compound, space group, system, functional, remark, defect formation energy [eV]
YNi4Cu8, C2/m, "neutral H interstitial, 26-atom cell, from the pure elements", PET-OMat-S (machine-learned potential), -, 0.04
Y2Pt3CuGe4, "P-4m2, tetragonal", "neutral Cu-on-Y antisite defect, 30-atom host supercell, chemical potentials taken from the elemental phases", HSE06, doubtful: it includes the strain energy of another functional's geometry, 4.42
SnGe5Si2, "Pmm2, orthorhombic", "neutral Sn vacancy, 32-atom host supercell, chemical potentials taken from the elemental phases", LDA, doubtful: it includes the strain energy of another functional's geometry, 2.75
Hf4O, "R-3, rhombohedral", "neutral O vacancy (site 1 of 2), supercell of 30 atoms, under oxygen-rich conditions", BEEF-vdW, doubtful: it includes the strain energy of another functional's geometry, 5.17
BaCaGa2Si2, P63/mmc, "neutral Ga vacancy, 36-atom cell, from the pure elements", HSE06, doubtful: it includes the strain energy of another functional's geometry, 1.44
LiOH, "P4/nmm, tetragonal", "neutral O vacancy, 24-atom host supercell, chemical potentials taken from the elemental phases", PBEsol+D3(BJ), doubtful: it includes the strain energy of another functional's geometry, 4.50
GaAlP2, "P2/m, monoclinic", "neutral P vacancy (next to 2 Al, 1 Ga and 1 P), 48-atom host supercell, chemical potentials taken from the elemental phases", LDA, doubtful: it includes the strain energy of another functional's geometry, 2.64
HfZr3N2, P-3m1, "neutral N vacancy (next to 6 Zr), 36-atom cell, from the pure elements", HSE06, doubtful: it includes the strain energy of another functional's geometry, 3.95
CaMg2Ti2O7, "Imm2, orthorhombic", "neutral Ti vacancy, 24-atom host supercell, chemical potentials taken from the elemental phases", r2SCAN+rVV10, -, 15.34
Cd2Zn3S3Se2, "Imm2, orthorhombic", "neutral S self-interstitial, 30-atom host supercell, chemical potentials taken from the elemental phases", PBEsol+D3, doubtful: it includes the strain energy of another functional's geometry, 0.88
ScCrO3, "Pnma, orthorhombic", "neutral Cr vacancy, 40-atom host supercell, chemical potentials taken from the elemental phases", PBEsol, not the ground state, 3.31
Zn8SSe7, "P1, triclinic", "neutral Se self-interstitial, 32-atom host supercell, chemical potentials taken from the elemental phases", r2SCAN, -, 2.43
ZrTa2Al4, "I4/mmm, tetragonal", "neutral Zr-on-Al antisite defect, 28-atom host supercell, chemical potentials taken from the elemental phases", HSE06, doubtful: it includes the strain energy of another functional's geometry, 1.97
Mg3YZn3, P63/m, "neutral Y vacancy, 28-atom cell, from the pure elements", SOGGA, -, 2.20
Cu2HgSiSe2Te2, "Fmm2, orthorhombic", "neutral Si vacancy, 32-atom host supercell, chemical potentials taken from the elemental phases", PET-OMAD-S (machine-learned potential), -, 1.66
cubic quadruple perovskite Mn7CdO12, -, "neutral O vacancy, 40-atom host supercell, chemical potentials taken from the elemental phases", r2SCAN+rVV10, -, 4.33
ScTiCu4GaAl, "P4/mmm, tetragonal", "neutral Ga-on-Al antisite defect, 32-atom host supercell, chemical potentials taken from the elemental phases", PBEsol, -, 0.15
Nb3Mo, "Fm-3m, cubic", "neutral Nb vacancy (next to 8 Nb), supercell of 32 atoms, under molybdenum-rich conditions", MS-B86bl, doubtful: it includes the strain energy of another functional's geometry, 2.48
Ga5AlN6, "Pmm2, orthorhombic", "neutral Al vacancy, 48-atom host supercell, chemical potentials taken from the elemental phases", PBEsol, -, 9.29
Cd5HgS3Se3, "P3m1, trigonal", "neutral Se vacancy (next to 3 Cd and 1 Hg), 48-atom host supercell, chemical potentials taken from the elemental phases", r2SCAN, -, 1.97
In3Al2N5, R-3m, "neutral In vacancy (site 1 of 2), 40-atom cell, from the pure elements", r2SCAN, -, 4.32
Y2Se3, "C2/m, monoclinic", "neutral Se vacancy (site 1 of 2), supercell of 30 atoms, under yttrium-rich conditions", LDA, doubtful: it includes the strain energy of another functional's geometry, 1.09
BaPtAs2O8, C2/m, "neutral O vacancy (site 3 of 3), 36-atom cell, from the pure elements", r2SCAN, -, 2.37
CuIn, I4/m, "neutral In interstitial, 24-atom cell, In-rich", PET-MAD-S 1.6 (machine-learned potential), -, 0.69